Calculated properties

| Compound | System | Functional | Remark | Thermochemical threshold energy at 0 K [eV] |
|---|---|---|---|---|
| the gas-phase dissociative electron attachment e⁻ + CBr2I → CBrI⁻ + Br | - | B2GP-PLYP-D3(BJ)//ωB97X-D3(BJ) | not checked against measurements | 0.35 |
| the gas-phase dissociative electron attachment e⁻ + EtCpH → C5H5 (SMILES [C]1=CC=CC1) + C2H5⁻ | parent molecule: 1-ethylcyclopentadiene | CCSD(T)//ωB97X-D3(BJ) | not checked against measurements | 4.75 |
| the gas-phase ion-pair formation e⁻ + FeOBr2 → FeOBr⁺ + Br⁻ + e⁻ | - | PBE0-D3(BJ)//ωB97X-D3(BJ) | not checked against measurements | 8.66 |
| the gas-phase dissociative ionization e⁻ + HfMeCl3 → HfCl3 + CH3⁺ + 2 e⁻ | - | PBE0-D3(BJ)//ωB97X-D3(BJ) | not checked against measurements | 13.30 |
| gas-phase dissociative electron attachment e⁻ + GeCp2 → GeCp + Cp⁻ | - | B2GP-PLYP-D3(BJ)//ωB97X-D3(BJ) | not checked against measurements | 1.05 |
| gas-phase ion-pair formation e⁻ + SiMe2(SMe) → SiMe2⁺ + SMe⁻ + e⁻ | - | CCSD(T)//ωB97X-D3(BJ) | not checked against measurements | 8.70 |
| gas-phase dissociative electron attachment e⁻ + In(OiPr)3 → In(OiPr)2 + OiPr⁻ | - | ωB97M-V//ωB97X-D3(BJ) | not checked against measurements | 1.40 |
| Br⁻ formation from gaseous CHFBr2 by electron-induced ion-pair dissociation, leaving CHFBr⁺ | - | ωB97M-V//ωB97X-D3(BJ) | not checked against measurements | 7.73 |
| gas-phase dissociative ionization e⁻ + SiH3CH2SiH2Me → CH3SiH2CH2SiH2 + H⁺ + 2 e⁻ | parent molecule: 1,3-disilabutane | B2GP-PLYP-D3(BJ)//ωB97X-D3(BJ) | not checked against measurements | 17.38 |
| gas-phase ion-pair formation e⁻ + SnMe3(O2CH) → SnMe2(O2CH)⁺ + CH3⁻ + e⁻ | - | PBE0-D3(BJ)//ωB97X-D3(BJ) | not checked against measurements | 9.11 |
| gas-phase dissociative ionization e⁻ + B(OiPr) → B⁺ + OiPr + 2 e⁻ | - | CCSD(T)//ωB97X-D3(BJ) | not checked against measurements | 14.52 |
| gas-phase dissociative ionization e⁻ + HfMeCl → HfCl⁺ + CH3 + 2 e⁻ | - | ωB97M-V//ωB97X-D3(BJ) | not checked against measurements; spin-contaminated | 10.06 |
| gas-phase electron-impact dissociative ionization ZrI4 + e⁻ → I⁺ + ZrI3 + 2e⁻ | - | r²SCAN-D4//ωB97X-D3(BJ) | not checked against measurements; includes a large, rough spin-orbit shift | 13.79 |
| gas-phase ion-pair formation e⁻ + Ta(NtBu)(OH) → Ta(OH)⁻ + NtBu⁺ (rearranged) + e⁻ | - | r²SCAN-D4//ωB97X-D3(BJ) | not checked against measurements | 11.43 |
| gas-phase dissociative electron attachment e⁻ + InEt2Cl → InEt2 + Cl⁻ | - | B2GP-PLYP-D3(BJ)//ωB97X-D3(BJ) | not checked against measurements | 0.81 |
| the gas-phase ion-pair formation e⁻ + P(OMe) → P⁻ + OCH3⁺ (rearranged) + e⁻ | - | r²SCAN-D4//ωB97X-D3(BJ) | not checked against measurements | 9.86 |
| gas-phase ion-pair formation e⁻ + ZnEt2(NCMe) → ZnEt(NCMe)⁺ + C2H5⁻ + e⁻ | NCMe: acetonitrile | r²SCAN-D4//ωB97X-D3(BJ) | not checked against measurements | 7.85 |
| gas-phase electron-impact dissociative ionization MoClBr4 + e⁻ → Br⁺ + MoClBr3 + 2e⁻ | - | PBE0-D3(BJ)//ωB97X-D3(BJ) | not checked against measurements | 13.01 |
| the gas-phase dissociative electron attachment e⁻ + AlHMeCl → AlMeCl⁻ + H | - | PBE0-D3(BJ)//ωB97X-D3(BJ) | not checked against measurements | 1.95 |
| gas-phase electron-impact dissociative ionization CH2 + e⁻ → H⁺ + CH + 2e⁻ | - | B2GP-PLYP-D3(BJ)//ωB97X-D3(BJ) | not checked against measurements | 17.90 |
| gas-phase ion-pair formation e⁻ + Mo(MeCp)(CO)2(NO) → Mo(MeCp)(CO)2⁺ + NO⁻ + e⁻ | - | ωB97M-V//ωB97X-D3(BJ) | not checked against measurements; far from the other functionals; a ground state's spin is unsure | 9.66 |
| gas-phase dissociative ionization e⁻ + tBuCOOH → (CH3)3CCO⁺ + OH + 2 e⁻ | parent molecule: pivalic acid | ωB97M-V//ωB97X-D3(BJ) | - | 11.03 |
| Ti–Cl bond cleavage on electron attachment to gas-phase TiCl giving Cl⁻ and neutral Ti | - | B2GP-PLYP-D3(BJ)//ωB97X-D3(BJ) | not checked against measurements; a ground state's spin is unsure | 0.77 |
| gas-phase dissociative ionization e⁻ + GeMe3(OMe) → GeMe3 + OCH3⁺ (rearranged) + 2 e⁻ | - | r²SCAN-D4//ωB97X-D3(BJ) | not checked against measurements | 11.19 |
| gas-phase dissociative ionization e⁻ + BMe(AsH3) → B(AsH3)⁺ + CH3 + 2 e⁻ | - | ωB97M-V//ωB97X-D3(BJ) | not checked against measurements; a ground state's spin is unsure | 10.51 |
| dissociative attachment of a free electron to MoO2Br2 (gas phase, products MoOBr2⁻ and O) | - | r²SCAN-D4//ωB97X-D3(BJ) | not checked against measurements | 4.41 |
| gas-phase dissociative ionization e⁻ + CH2NMe2 → NMe2⁺ + CH2 + 2 e⁻ | parent molecule: dimethylaminomethyl radical | PBE0-D3(BJ)//ωB97X-D3(BJ) | not checked against measurements; a ground state's spin is unsure; the ion is taken intact, though it has a lower isomer | 12.75 |
| Cl⁻ formation from gaseous WHCl by electron-induced ion-pair dissociation, leaving WH⁺ | - | PBE0-D3(BJ)//ωB97X-D3(BJ) | not checked against measurements | 8.92 |
| gas-phase dissociative electron attachment e⁻ + MoO(NMe2) → Mo(NMe2) + O⁻ | - | PBE0-D3(BJ)//ωB97X-D3(BJ) | not checked against measurements | 5.08 |
| the gas-phase dissociative electron attachment e⁻ + SiMe(NH2)3 → SiMe(NH2)2⁻ + NH2 | - | PBE0-D3(BJ)//ωB97X-D3(BJ) | not checked against measurements | 3.95 |
| gas-phase ion-pair formation e⁻ + CH2=CMeCOOMe → CH3C(CH2)C(O)OCH2⁺ + H⁻ + e⁻ | parent molecule: methyl methacrylate | CCSD(T)//ωB97X-D3(BJ) | not checked against measurements | 10.52 |
| electron-impact ion-pair formation from gas-phase SnH3(OH) yielding SnH3⁺ and OH⁻ | - | PBE0-D3(BJ)//ωB97X-D3(BJ) | not checked against measurements | 9.75 |